DFT results

YCuTe2 in P-3m1 by GGA-PBEsol → bulk modulus B0 63 GPa
Mn2MoS4Se2 in P3m1 by rev-vdW-DF2 → E_form -0.61 eV/atom